Simulation summary

Al4ZrTi2O12 [R-3]; HSE06; calculated smallest direct gap: 5.005 eV
Lu2CCl2 [R-3m]; B1WC; calculated smallest direct gap: 1.989 eV
TiSn2PtSe8 [P2/m]; HSE06+D3; calculated smallest direct gap: 0.669 eV
C9H8BrNTe [P-1]; rVV10; calculated smallest direct gap: 0.967 eV
Au2GeSe3 [Cmc21], +1.5% biaxial strain in the (100) plane, other dimensions held; HSE06+D3(BJ); calculated smallest direct gap: 1.977 eV
Cs4Ca2Cl4IBr3 [Amm2], +1% [010] uniaxial strain; RS-DDH (remark: doubtful: differences from other cells or methods may come from unequal k-meshes, smearings or other settings); calculated smallest direct gap: 6.864 eV
C8H6BrN3O2 [P-1], +2.4% equibiaxial strain in (001); rVV10; calculated smallest direct gap: 2.833 eV
Ag2CdTiSSe3 [Amm2]; HSE06; calculated smallest direct gap: 1.326 eV
titanium disulfide [P63/mmc]; HSE06+D3(BJ) (remark: doubtful); calculated smallest direct gap: 1.583 eV
In2Al3PAs4 [Imm2], (001)-plane biaxial strain: +3%, cell clamped out of plane; HSE06; calculated smallest direct gap: 1.554 eV
SrAlGeH [P3m1], (10-10)-plane biaxial strain: +2%, cell clamped out of plane; HSE06@PBE; calculated smallest direct gap: 1.625 eV
Cu2SiSe3 [Cc], -1.6% equibiaxial strain in (010); N12-SX; calculated smallest direct gap: 1.581 eV
Cs2SnPbSe6 [P1], +2% equibiaxial strain in (001); HSE06 (remark: doubtful: it relaxed to a cell whose proportions differ from the given one's by over 8%); calculated smallest direct gap: 1.526 eV; hole mass (harmonic mean over directions): 2.031 m_e; energy relative to the unstrained cell: 1.934 meV/atom; mean in-plane stress, positive in tension: 0.409 GPa
Al4B3As7 [Imm2]; HSE06; calculated smallest direct gap: 1.496 eV
CaGa4O7 [C2/c], +2.4% uniaxial strain along [100], other dimensions held; HSE06; calculated smallest direct gap: 4.338 eV
Zn4InAlO7 [P63/mmc], uniaxial [1-100] strain of -2.4%, laterally clamped; HSE06@PBE; calculated smallest direct gap: 3.116 eV